DFT results

Ca$_{3}$HgBr$_{8}$ (R-3m)
functional: r2SCAN+rVV10
electron band mass: 0.43 m_e

CdSbS$_{2}$Cl (Pnma)
functional: DFT (r2SCAN)
electron band mass: 0.44 m_e

Ba(AsF3)(AsF6)2 (P212121)
functional: DFT (r2SCAN)
electron band mass: 3.40 m_e

Rb3NaCo2Cl8 (P-3m1)
functional: r2SCAN+U+rVV10
electron band mass: 24.00 m_e

In$_{2}$CrF$_{6}$ (P-1)
functional: r2SCAN+U
electron band mass: 1.20 m_e

Li$_{2}$Ba$_{2}$BiP (P-6m2)
functional: r2SCAN+rVV10
electron band mass: 0.42 m_e

LuVO$_{3}$ perovskite
functional: r2SCAN+U
electron band mass: 4.20 m_e

GaAl2Te3 (C2/m)
functional: r2SCAN+rVV10
electron band mass: 0.47 m_e

RbAg$_{2}$PSe$_{3}$S (Cm)
functional: r2SCAN+rVV10
electron band mass: 0.21 m_e

SbO(AsO4) (P212121)
functional: DFT (r2SCAN)
electron band mass: 0.43 m_e

NaCuO (I4/mmm)
functional: DFT (r2SCAN)
electron band mass: 0.73 m_e

CaSnSeS (Pmm2)
functional: r2SCAN+rVV10
electron band mass: 0.17 m_e

Ba2InMnS5 (Cmc21)
functional: r2SCAN+rVV10
electron band mass: 2.40 m_e

Y$_{2}$UPu$_{3}$N$_{6}$ (C2/m)
functional: DFT (r2SCAN)
electron band mass: 3.20 m_e

TiMo(PO$_{4}$)$_{3}$ (R3c)
functional: r2SCAN+U
electron band mass: 7.30 m_e

TlInThCl$_{6}$ (P-31c)
functional: r2SCAN+rVV10
electron band mass: 15.00 m_e